zinc-blende aluminium phosphide(110) slab (space group F-43m, no. 216), 9.7 Å thick film
functional: HSE06@PBE
electron affinity χ: 4.45 eV

Al5As4Sb (space group R3m), (11-20) surface, 8.2 Å film
functional: r2SCAN
electron affinity χ: 4.23 eV

cuprite dicopper oxide(111) slab, 12.4 Å thick film
functional: PBE
electron affinity χ: 4.29 eV
measured: Cu2O (cuprite, Pn-3m): electron affinity 3.3 eV (approximate)

aluminium arsenide (AlAs), (110) slab, approximately 8 Å thick
functional: HSE06
electron affinity χ: 4.04 eV